{"formula": "hexagonal Y3C2Bi", "sg": "P63/mmc", "xc": "DFT-r2SCAN", "colour CIELAB (L*)": 70, "colour CIELAB (a*)": -5, "colour CIELAB (b*)": 1, "colour CIELAB (C*)": 5}
{"formula": "tetragonal MgZr2Pd3", "sg": "P4/mmm", "xc": "DFT-r2SCAN", "colour CIELAB (L*)": 78, "colour CIELAB (a*)": 3, "colour CIELAB (b*)": 21, "colour CIELAB (C*)": 21}
{"formula": "Y3TeSe2", "sg": "P-3m1", "xc": "r2SCAN+rVV10", "colour CIELAB (L*)": 75, "colour CIELAB (a*)": 4, "colour CIELAB (b*)": 53, "colour CIELAB (C*)": 53}
{"formula": "PdAu5Bi4", "sg": "I4", "xc": "DFT-r2SCAN", "colour CIELAB (L*)": 87, "colour CIELAB (a*)": 0.00, "colour CIELAB (b*)": 6, "colour CIELAB (C*)": 6}
{"formula": "tetragonal LaMgRh2", "sg": "P4/mmm", "xc": "DFT-r2SCAN", "colour CIELAB (L*)": 79, "colour CIELAB (a*)": -1, "colour CIELAB (b*)": 6, "colour CIELAB (C*)": 7}
{"formula": "Bi3Sb", "sg": "Pmm2", "xc": "r2SCAN+rVV10", "colour CIELAB (L*)": 92, "colour CIELAB (a*)": -1, "colour CIELAB (b*)": -1, "colour CIELAB (C*)": 1}
{"formula": "orthorhombic LaNi", "sg": "Cmcm", "xc": "DFT-r2SCAN", "colour CIELAB (L*)": 81, "colour CIELAB (a*)": -1, "colour CIELAB (b*)": 4, "colour CIELAB (C*)": 4}
{"formula": "cubic Pd2NiAl", "sg": "Fm-3m", "xc": "DFT-r2SCAN", "colour CIELAB (L*)": 76, "colour CIELAB (a*)": -3, "colour CIELAB (b*)": -4, "colour CIELAB (C*)": 5}